{"formula": "CrZrSb", "sg": "Pnma", "xc": "DFT-LDA", "net spin moment [μB per atom]": 0.0}
{"formula": "C₁₈Br₂F₁₀N₂S₂", "sg": "P2₁/c", "case": "at p = 2 GPa", "xc": "rev-vdW-DF2", "theoretical band gap [eV]": 2.1}
{"formula": "Cu₅Ru", "sg": "P4/mmm", "xc": "GGA-PBEsol", "formation enthalpy [eV atom⁻¹]": 0.1}
{"formula": "ZrHfSi₂O₈", "sg": "Pm", "xc": "r²SCAN", "volume [Å^3/atom]": 11}
{"formula": "rutile VO2", "sg": "P42/mnm", "xc": "BEEF-vdW", "mean density of states in a window of roughly ±0.2 eV centred on EF [states/eV per atom]": 0.510, "spin polarization near EF [%]": 99.00, "maximum site-projected spin moment [μ_B]": 1.062}
{"formula": "Sc₅RbTe₄Se₄", "sg": "Cm", "xc": "CHGNet 0.3.0+D3(BJ) (machine-learned potential)", "volume [Å^3/atom]": 27}
{"formula": "Ta2Re4Mo", "sg": "C2/m", "xc": "MACE-MPA-0 (machine-learned potential)", "bulk elastic modulus [GPa]": 326}
{"formula": "IrMn₃", "sg": "I4/mmm", "case": "+2.4% (001) biaxial strain", "xc": "GGA-PBEsol", "volume [Å^3/atom]": 12}
{"formula": "C₄H₉As₇", "sg": "P2₁/m", "xc": "rVV10", "mean density of states in a window of roughly ±0.4 eV centred on EF [states/eV per atom]": 0.146}
{"formula": "CuCoLa₂Mg", "sg": "P4/mmm", "xc": "GGA-PBEsol", "mean density of states in a window of roughly ±0.2 eV centred on EF [states/eV per atom]": 0.672}
{"formula": "Ti6C3N2", "sg": "C2/m", "case": "-3% biaxial strain in the (010) plane, other dimensions held", "xc": "HSE", "mean density of states in a window of roughly ±0.4 eV centred on EF [states/eV per atom]": 0.258}
{"formula": "ZrAg₂MgSe₄", "sg": "I4̄", "case": "+1.2% (001) biaxial strain", "xc": "HSE", "theoretical smallest valence-to-conduction band gap at the same k-point [eV]": 3.034, "directionally averaged hole effective mass (harmonic mean) [m_0]": 1.072, "elastic strain energy [meV atom⁻¹]": 0.825, "mean in-plane normal stress in the tension-positive convention [GPa]": 0.392}
{"formula": "carbon disulfide (CS₂)", "sg": "P4₂/mnm", "xc": "M06-SX", "theoretical smallest valence-to-conduction band gap at the same k-point [eV]": 4.197}
{"formula": "In₂PdPtLa", "sg": "P4/nmm", "xc": "DFT-LDA", "remark": "doubtful", "mean density of states in a window of roughly ±0.2 eV centred on EF [states/eV per atom]": 0.686}
{"formula": "Rb2SrCdAs2", "sg": "P-4m2", "xc": "GGA-PBEsol", "formation enthalpy [eV atom⁻¹]": -0.6}
{"formula": "tantalum disilicide (TaSi₂)", "sg": "C2/m", "case": "uniaxial strain ∥ [001]: -3%, transverse dimensions constant", "xc": "r²SCAN", "average nearest-neighbor distance [Å]": 2.556, "shortest center-to-vertex distance in the Si coordination polyhedron [Å]": 2.495, "first-shell Si bond distance (max.) [Å]": 2.807}